DFT results

Cr$_2$Nb (space group Fd$\bar{3}$m), lattice fixed to that of VCr$_2$; MACE-MPA-0 (machine-learned potential); wavenumber of the lowest-lying optical phonon at the Brillouin zone centre (negative if imaginary) 183.9 cm^-1
ZrSi$_5$C$_6$ (space group R3); GGA-PBEsol; wavenumber of the lowest-lying optical phonon at the Brillouin zone centre (negative if imaginary) 139.0 cm^-1; ε$_∞$ (isotropic average) 9.261; directionally averaged long-wavelength refractive index 3.043; signed birefringence (n$_ε$ − n$_ω$) 0.057
Ga$_2$CuCo (space group I$\bar{4}$m2); r²SCAN; wavenumber of the lowest-lying optical phonon at the Brillouin zone centre (negative if imaginary) 120.7 cm^-1
MnCuGa (space group P63/mmc), +1.6% biaxial strain in the (11-20) plane; r²SCAN; wavenumber of the lowest-lying optical phonon at the Brillouin zone centre (negative if imaginary) 82.28 cm^-1
CdSn2I6 (space group C2/m), +1% uniaxial strain along [100]; r2SCAN+rVV10; wavenumber of the lowest-lying optical phonon at the Brillouin zone centre (negative if imaginary) 20.87 cm^-1
PdNiGe (space group P4/nmm), +1% uniaxial strain along [110]; PET-OMat-S (machine-learned potential); wavenumber of the lowest-lying optical phonon at the Brillouin zone centre (negative if imaginary) 90.79 cm^-1
Li2TeS3 (space group Cc); PET-OMAD-S (machine-learned potential); wavenumber of the lowest-lying optical phonon at the Brillouin zone centre (negative if imaginary) 78.64 cm^-1
ZnAg$_2$ (space group I4/mmm), (100)-plane biaxial strain: +2.4%, cell clamped out of plane; HSE; wavenumber of the lowest-lying optical phonon at the Brillouin zone centre (negative if imaginary) 77.00 cm^-1
BaIn4Bi2 (space group C2/m); HSE; wavenumber of the lowest-lying optical phonon at the Brillouin zone centre (negative if imaginary) 26.15 cm^-1
α-ZrBaP$_2$O$_8$; r²SCAN; wavenumber of the lowest-lying optical phonon at the Brillouin zone centre (negative if imaginary) 42.70 cm^-1; ε$_∞$ (isotropic average) 2.891; directionally averaged long-wavelength refractive index 1.700
MoSi2-type Au2Al (space group I4/mmm), -0.8% uniaxial strain along [110]; r²SCAN; wavenumber of the lowest-lying optical phonon at the Brillouin zone centre (negative if imaginary) 83.25 cm^-1
InGaPBi (space group P3m1), lattice fixed to that of InGaPSb; WC; wavenumber of the lowest-lying optical phonon at the Brillouin zone centre (negative if imaginary) 26.19 cm^-1
Ga3AlP4 (space group Pmm2); r²SCAN; wavenumber of the lowest-lying optical phonon at the Brillouin zone centre (negative if imaginary) 97.62 cm^-1; mean phonon thermal conductivity κ$_{ph}$ at a temperature of 300 K 49.45 W/(m K); κ$_l$,avg (300 K, no isotope scattering) 50.86 W/(m K)
HfSeH$_2$ (space group R3m); HSE; wavenumber of the lowest-lying optical phonon at the Brillouin zone centre (negative if imaginary) 173.0 cm^-1
Ni3ZnC (space group Pm-3m); LDA; wavenumber of the lowest-lying optical phonon at the Brillouin zone centre (negative if imaginary) 148.8 cm^-1
CuCaSb (space group P6$_3$/mmc); HISS; wavenumber of the lowest-lying optical phonon at the Brillouin zone centre (negative if imaginary) 63.12 cm^-1
Al$_2$VTi (space group I4/mmm); r²SCAN; wavenumber of the lowest-lying optical phonon at the Brillouin zone centre (negative if imaginary) 165.2 cm^-1; phonon-limited in-plane resistivity ρ$_{ab}$ at room temperature 18.27 μΩ-cm; phonon contribution to the c-axis resistivity at room temperature 20.79 μΩ-cm; EPC constant λ 0.336; 300 K electron mean free path 7.087 nm
Ru$_5$NiCo$_2$ (space group I4/mmm); PET-OMat-S (machine-learned potential); wavenumber of the lowest-lying optical phonon at the Brillouin zone centre (negative if imaginary) 120.4 cm^-1
Zn$_2$Ge$_2$P$_2$SbAs (space group P1), biaxially strained by +1.6% in the (001) plane; MACE-MPA-0+D3(BJ) (machine-learned potential); wavenumber of the lowest-lying optical phonon at the Brillouin zone centre (negative if imaginary) 67.61 cm^-1
WVGe$_4$ (space group C2/m); HSE; wavenumber of the lowest-lying optical phonon at the Brillouin zone centre (negative if imaginary) 144.0 cm^-1
Cu$_2$SrTe$_2$ (space group P$\bar{3}$m1); BEEF-vdW; wavenumber of the lowest-lying optical phonon at the Brillouin zone centre (negative if imaginary) 36.16 cm^-1
Zr$_3$HfC$_4$ (space group I4/mmm); PET-OMAD-S (machine-learned potential); wavenumber of the lowest-lying optical phonon at the Brillouin zone centre (negative if imaginary) 161.2 cm^-1
MgCaSeS (space group Amm2); MACE-MPA-0 (machine-learned potential); wavenumber of the lowest-lying optical phonon at the Brillouin zone centre (negative if imaginary) -130.8 cm^-1
In$_4$N$_2$PAs (space group Pm), +6.75% shear, axes [010] and [001]; PET-OMAD-S (machine-learned potential); wavenumber of the lowest-lying optical phonon at the Brillouin zone centre (negative if imaginary) 38.08 cm^-1